Calculated properties

According to r2SCAN, interstitial platinum (Pt_i) in diamond (carbon) (remark: the spin is unsure; a lower state may be missing) has a Pt site-projected magnetic moment inside the PAW augmentation sphere, defect charge -1 of 0.26 μ_B.